vacuum-separated ZrO2 (-111) slab containing 6 cation layers and constructed from the monoclinic structure (space group P21/c), 2×1, bare, 1 Si for Zr per cell (89 Å²), dopants in the topmost cation layer by r2SCAN+rVV10 (remark: not checked against measurements) => mean effective co-ordination number of silicon 4.0, mean silicon bond length ⟨d⟩ 1.639 Å, average net Bader charge per Si atom 3.19 e, average change in bond vectors far from the dopants 0.02 Å